First-principles data

DD-r2SCAN run on Si, Cu_Si, in its lowest form at each charge (remark: the spin is unsure) finished: (+1/0) charge transition level above the VBM = 0.15 eV, pressure derivative of the (+1/0) level position above the valence-band maximum = -2 meV/GPa, pressure coefficient of the (+1/0) transition level relative to the conduction band, as depth below the CBM = -15 meV/GPa [measured: Si (diamond, Fd-3m): defect level above the valence band = 0.24 eV (for Cu, donor)]